Computed values

1. TiCuAl6 [P4/mmm]: EAM (force field) lowest zone-center optical phonon frequency (negative if imaginary) 112.0 1/cm
2. tetragonal CuV [P4/mmm], in the VPt lattice: HSE06 density of states N(E) averaged over approximately EF ± 0.2 eV 0.735 states/eV per atom, mean carrier speed at the Fermi energy 4.448 10⁵ m/s
3. orthorhombic B₄P₃N [Imm2]: GFN1-xTB (tight binding) calculated band-gap energy 0.75 eV
4. Pd4Si [Cmmm]: HSE06 ΔHf -0.62 eV per atom
5. Sr4Se3S [Pm-3m]: HSE06 (remark: doubtful: it includes the strain energy of another functional's geometry) alloy formation enthalpy from the Fm3̄m parent compounds SrS and SrSe 10.41 meV/atom
6. orthorhombic Zn₃MgO₄ [Pmmm]: LDA (remark: doubtful: it includes the strain energy of another functional's geometry) ΔHf -2.10 eV per atom
7. orthorhombic Cu₅IrTi₂ [C222]: HSE06 calculated band-gap energy 0.00 eV
8. RbNa2F3 [Immm]: PET-MAD-S 1.6 (machine-learned potential) V/N 16.0 A^3/atom
9. tetragonal Ni₂NbSi₂ [I4/mmm], in the ZrNi₂Si₂ lattice: r2SCAN calculated band-gap energy 0.00 eV
10. tetragonal CdMgSe₂ [P4̄m2], biaxially strained by -2.4% in the (001) plane: MACE-MPA-0 (machine-learned potential) E_strain 4.542 meV/atom, mean biaxial stress (tension positive) -1.082 GPa
11. orthorhombic Mo₂ZrO₈, biaxially strained by -1.6% in the (001) plane: r2SCAN static dielectric constant 11.8
12. RbLi2BiBr5Cl [P1]: PBEsol (remark: doubtful) directionally averaged hole effective mass (harmonic mean) 1.920 m₀
13. InTi₂C MAX phase, +3.6% biaxial (101̄0) strain at constant perpendicular cell length: HSE06 calculated band-gap energy 0.00 eV [experimental value: unstrained InTi2C (P63/mmc): band gap 0 eV (a metal, no gap)]
14. ScZn2Si [P4/mmm]: PBEsol elastic-constant Debye temperature TD 474.0 K
15. tetragonal CuNiHfSi₂ [I4̄m2]: r2SCAN V/N 13.6 A^3/atom
16. hexagonal Ta₄C₂PS [P6̄m2]: SevenNet-l3i5 (machine-learned potential) lowest zone-center optical phonon frequency (negative if imaginary) 40.65 1/cm